DFT results

[r2SCAN meta-GGA] Ga5PtCa [P4/mmm], Al atom occupying a Ga lattice site (12-fold site), 1/20 substitution: substitution energy = 0.07 eV
[r²SCAN+D3(BJ)-ATM] cubic TiSrO3, neutral Ti-on-Sr antisite, 40-atom host supercell (remark: doubtful: the cell's symmetry or starting geometry may have kept it from a lower structure): net spin moment of the cell = 2 μB, largest spin moment on one atom = 1.668 μB
[DFT (PBEsol)] Ni4Ir [I4/m]: lowest optical phonon at the zone centre (negative if imaginary) = 166.2 cm⁻¹
[r²SCAN+SOC] Sn7Ge2Si7 [P2], Bi substituting for Sn (site 4 of 5), 1 in 14 (remark: doubtful: it includes the strain energy of another functional's geometry): substitution energy = 1.28 eV
[r2SCAN meta-GGA] In5AlAs2Sb4 [P1]: lattice constant a = 4.482 Å, lattice constant b = 8.986 Å, lattice constant c = 10.03 Å
[HISS] B11 AgTi(1 0 1) [P4/nmm], thickness t = 10.8 Å: work function = 4.16 eV
[r2SCAN meta-GGA] Al2CuO4 [Fd-3m], Ir atom occupying an Al lattice site, 6.25% Ir doping: spin polarisation near the Fermi level = -90.99 %, net spin moment of the cell = 8 μB, largest spin moment on one atom = 0.645 μB
[r²SCAN+D4] CdBr2 [P63mc], two-dimensional crystal, 1L: mean electron effective mass = 0.38 electron masses
[DFT-LDA] ZrSc2N3 [P-3m1]: density of states within about 0.4 eV of the Fermi level = 0.179 states/eV per atom
[HSE06 hybrid DFT] AlOs, thin film exposing the (110) face, ca. 11 Å thick, outermost osmium exchanged for ruthenium: calculated band gap = 0.00 eV
[r²SCAN+SOC] Hf2STe3 [C2/m], two-dimensional crystal, 3-layer-thick film: density of states within about 0.2 eV of the Fermi level = 0.154 states/eV per atom
[GW (G0W0@r²SCAN)] WCaO4 [C2/c], Mo atom occupying a W lattice site, 1/4 substitution: calculated widest gap near the Fermi level = 5.908 eV, calculated gap between filled and empty levels = 5.908 eV
[r²SCAN+rVV10] AlGa7P6As2 [Cmm2], Si atom occupying an As lattice site, 1/4 substitution: calculated widest gap near the Fermi level = 1.254 eV, calculated gap between filled and empty levels = 0.000 eV
[DFT (PBEsol)] Ga3Y10Sb3 [P-62m], neutral H interstitial defect, 32-atom supercell, elemental reference states: formation energy = -0.97 eV
[r²SCAN+rVV10] Ge4SSe3 [Pm] (remark: doubtful: two programs disagree under rev-vdW-DF2): lattice constant a = 4.521 Å, lattice constant b = 3.755 Å
[AM05] In2Au3Pd2Ni2 [Cm] (remark: doubtful: it includes the strain energy of another functional's geometry): formation energy = -0.20 eV per atom
[DFT-LDA] AlInO3 [R3]: calculated widest gap near the Fermi level = 2.571 eV, calculated gap between filled and empty levels = 2.571 eV
[DFT (PBEsol)] GeS2 [Fdd2], (010) surface, 15.0 Å film: ionization potential = 6.15 eV
[DFT (PBEsol)] La2IrNi4Sb3 [P-4m2]: density of states within about 0.4 eV of the Fermi level = 0.893 states/eV per atom
[DFT (PBEsol)] Zn2Ag2Sr3P4 [P-3m1], Te atom occupying a P lattice site (3-fold site), 1/12 substitution: substitution energy = 0.54 eV
[PBEsol+DMFT] cubic Laves phase Cr2Nb, Pb atom occupying a Nb lattice site, 1/8 substitution: largest lasting moment of a d shell in the paramagnet = 0.228 μB, largest instantaneous moment of a d shell = 2.015 μB
[r2SCAN meta-GGA] Mo3Cu [Pm-3n]: volume = 14.6 Å³ per atom
[HISS] In8TeS2Se5 [Pm]: calculated smallest direct gap = 1.630 eV, hole mass (harmonic mean over directions) = 0.336 m_e
[MS-PBEl] RbNa2SbO4 [I-42m], (100) surface, 11.9 Å film: electron affinity = 3.15 eV
[HISS] ZnCdSSe(1 0 0) [Pmn21], thickness t = 8.1 Å: ionization potential = 6.92 eV
[DFT (PBEsol)] BaMn2Bi2 [I4/mmm], (100) surface, 6.8 Å film (remark: not the ground state; doubtful): spin polarisation near the Fermi level = 38.38 %
[DFT (PBEsol)] Ta4Mo3 [R3m], (11-20) surface, 4.5 Å film: surface energy = 2.88 J/m²
[r2SCAN meta-GGA] B3N2As(1 0 0) [I-4m2], thickness t = 8.5 Å: surface energy = 0.37 J/m²
[r2SCAN meta-GGA] InPtSr(0 0 1) [P213], thickness t = 14.0 Å: surface energy = 0.80 J/m²
[r2SCAN meta-GGA] SrCuO2 [Cmcm], (100) surface, 7.2 Å film: surface energy = 1.01 J/m²
[HSE12s] In4AgRh5 [P4/mmm]: calculated band gap = 0.00 eV
[HSE06 hybrid DFT] Ga2IrRuSr [I-4m2]: calculated band gap = 0.00 eV